Calculated properties

With r2SCAN meta-GGA, we obtain for hexagonal Y3Mg3Ir2Ag (space group P-62m) a computed band gap including spin-orbit coupling of 0.00 eV. With r2SCAN+U, we obtain for triclinic nickel ultraphosphate (space group P-1) a Ni 3d orbital occupancy per atom of 8.1, a centre of gravity of the occupied Ni 3d states with respect to the top of the valence band of -1.85 eV, a P 3p orbital occupancy per atom of 1.1, a centre of gravity of the occupied P 3p states with respect to the top of the valence band of -6.51 eV, an O 2p orbital occupancy per atom of 4.9 and a centre of gravity of the occupied O 2p states with respect to the top of the valence band of -3.68 eV. With r2SCAN meta-GGA, we obtain for cubic ErHg (space group Pm-3m) a bare plasma frequency ω_pl of 5.11 eV, a √⟨v_F²⟩ of 6.35 ×10⁵ m/s and a λ × ρ_0 of 12.4 ×10⁻¹⁶ Ω m². With r2SCAN meta-GGA, we obtain for monoclinic CaAg11Al (space group C2/m) a formation enthalpy of -0.09 eV/atom. Calculations on rhombohedral La3Rh8Au (space group R-3m) with r2SCAN meta-GGA yield an Au 5d orbital occupancy per atom of 9.5 and a normalized first moment of the occupied Au 5d projected density of states about E_F of -5.07 eV. Calculations on rhombohedral palladium monotelluride (space group R-3m) with r2SCAN+rVV10 yield a 11 component of the elastic stiffness tensor in Voigt notation of 104 GPa, a 12 component of the elastic stiffness tensor in Voigt notation of 74.1 GPa, a 13 component of the elastic stiffness tensor in Voigt notation of 43.5 GPa, a 33 component of the elastic stiffness tensor in Voigt notation of 65.1 GPa, a 44 component of the elastic stiffness tensor in Voigt notation of 20.5 GPa and a 14 component of the elastic stiffness tensor in Voigt notation of 7.8 GPa. Calculations on tetragonal ErNi2P2 (space group I4/mmm) with r2SCAN meta-GGA yield an average imaginary part of the interband relative permittivity (800–2500 nm) of 26. With r2SCAN meta-GGA, we obtain for tetragonal Sc2Mg2PtCuZn2 (space group P-4m2) a Fermi-level density of states of 0.53 per eV per atom. With r2SCAN meta-GGA, we obtain for tetragonal Ba2Pd3AgGe4 (space group P-4m2) a N_5d(E_F) of Ba in states/(eV·Ba atom) of 0.52, a N_4d(E_F) of Pd in states/(eV·Pd atom) of 0.29, a N_4d(E_F) of Ag in states/(eV·Ag atom) of 0.11, a N_4s(E_F) of Ge in states/(eV·Ge atom) of 0.042 and a N_4p(E_F) of Ge in states/(eV·Ge atom) of 0.66. With r2SCAN meta-GGA, we obtain for Sr2Zn15Ga2 (space group R-3m) an interband imaginary permittivity ε″ at 3 eV of 13 and an interband imaginary permittivity ε″ at 5 eV of 3.5. Calculations on monoclinic SrVO3 (space group P21/m) with r2SCAN+U yield an electron DOS mass m_de of 1.8 m0, an effective conduction band density of states (300 K) of 5.9e+19 per cm³, a ΔE to next CB (same spin) of 0.19 eV, a ΔE from CBM to opposite-spin CBM of 0.66 eV, a hole effective mass of 1.5 m0 and an effective hole mass for density of states calculations of 2.5 m0. Calculations on monoclinic ZnNiP2O7 (space group P21/c) with r2SCAN+U yield a 44 component of the elastic stiffness tensor in Voigt notation of 63.8 GPa, a 55 component of the elastic stiffness tensor in Voigt notation of 65.4 GPa, a 66 component of the elastic stiffness tensor in Voigt notation of 59.3 GPa, a 15 component of the elastic stiffness tensor in Voigt notation of -18.6 GPa, a 25 component of the elastic stiffness tensor in Voigt notation of -22.7 GPa and a 35 component of the elastic stiffness tensor in Voigt notation of 6.1 GPa. Calculations on cubic CaAgAuIn (space group F-43m) with r2SCAN meta-GGA yield an absorption cross section per unit volume of a small sphere in water from 400 to 700 nm of 32 μm²/μm³ and an absorption cross section per unit volume of a small sphere in water from 700 to 1350 nm of 2.5 μm²/μm³. Calculations on monoclinic TiTeO3F2 (space group P21/m) with r2SCAN+rVV10 yield an electron DOS mass m_de of 10 m0, an effective conduction band density of states (300 K) of 8.3e+20 per cm³, an energy difference between the first and second conduction bands of 0.02 eV, a hole effective mass of 4.2 m0, an effective hole mass for density of states calculations of 6.1 m0 and a 300 K effective density of valence-band states N_V of 3.8e+20 per cm³. With HSE06 hybrid DFT, we obtain for tetragonal YFeCoGe2 (space group I-4m2) a computed band gap of 0.00 eV. Calculations on tetragonal Ba2PdZn4Ge3 (space group P-4m2) with r2SCAN meta-GGA yield a bare plasma frequency ω_pl of 3.49 eV, a √⟨v_F²⟩ of 6.33 ×10⁵ m/s, a λ × ρ_0 of 27.7 ×10⁻¹⁶ Ω m², a lowest Drude plasma frequency of 1.65 eV, a highest plasma frequency ω_p in any direction of 4.11 eV and a ρλ along the most favorable axis of 20.6 ×10⁻¹⁶ Ω m².